| crystal | symmetry | case | functional | local magnetic moment on the Cr atom in charge state -1, within its PAW sphere [Bohr magnetons] | local magnetic moment on the Cr atom in charge state -2, within its PAW sphere [Bohr magnetons] |
|---|---|---|---|---|---|
| InAl3As4 | P-43m | Cr on In's site, an ordered alloy | r²SCAN | 3.30 | 3.58 |